formula & space group & system & method & remark & result \\
\hline
Sc2TaNbRu2Fe2 & P4mm & 1 + 1 superlattice & PBEsol & - & V/N 14.9 Å3/atom \\
H2Cd2O2BrCl & #156 & 3 + 3 superlattice & SevenNet-l3i5 (machine-learned potential) & - & V/N 16.6 Å3/atom \\
MoTaS4 & #187 & - & rev-vdW-DF2 & - & mean density of states in a window of roughly ±0.4 eV centred on EF 0.328 states/eV per atom \\
ordered Cd0.25Zn0.75Se0.5Te0.5 & #156 & - & PET-OMat-S+D3(BJ) (machine-learned potential) & - & single-crystal elastic constant C44 14.25 GPa; Poisson's ratio νH in the Hill approximation 0.341; polycrystalline longitudinal sound velocity 3.643 km/s; shear sound speed (polycrystalline) 1.789 km/s; elastic-constant Debye temperature TD 199.6 K \\
SnPbCSi & Pmm2 & 3 + 3 superlattice & PBEsol & - & V/N 22.4 Å3/atom \\
ordered HfCo2Si0.5Ge0.5 & #123 & 1 + 1 superlattice & PBEsol & - & V/N 12.8 Å3/atom \\
Mn3Fe3SnGe & #187 & 1 + 1 superlattice & MACE-MPA-0 (machine-learned potential) & - & single-crystal elastic constant C44 43.34 GPa; highest Γ-point phonon frequency of the simulation cell 222.5 cm-1; Poisson's ratio νH in the Hill approximation 0.267; polycrystalline longitudinal sound velocity 4.288 km/s; shear sound speed (polycrystalline) 2.417 km/s; elastic-constant Debye temperature TD 340.6 K \\
HfSTe & - & sheet, two layers, turned 180°, Te over S & LDA & doubtful & electron work function 5.20 eV \\